{"compound": "cubic strontium stannate", "method": "GLLB-SC", "remark": "doubtful", "hole eff. mass (directional harmonic avg.) [mₑ]": 1.388}
{"compound": "tetragonal YSc2AlN4", "space_group": "I4/mmm", "method": "r2SCAN+D3(BJ)", "hole eff. mass (directional harmonic avg.) [mₑ]": 0.394, "G_VRH [GPa]": 148.2, "isotropic Young's modulus in the Voigt–Reuss–Hill (VRH) scheme [GPa]": 359.2, "elastic stiffness constant C11 [GPa]": 363.0, "elastic stiffness constant C12 [GPa]": 95.67}